First-principles data

hydroxylated monoclinic HfO2(-111) surface (2.3 terminal OH/nm², 2.3 bridging OH/nm²), surface Hf atom (bonded to 6 O, and to Cl of the adsorbate; 2.0 Å below the adsorbate-free surface's top heavy atom; one of 3 alike) beside the adsorbed product of the step O-H* + WCl5 → O-WCl4* + HCl, surface coverage 0.76 nm⁻²
functional: HSE06 ΔSCF on r²SCAN+rVV10 geometries
remark: its lab check passed, but had no case like this; its calibration, in a metal, may not carry over; the product may have lower forms; less sure for a transition metal in a compound
core-level Hf 4f7/2 binding energy (from the vacuum level of the adsorbate-free surface, calibrated to one measured line): 21.62 eV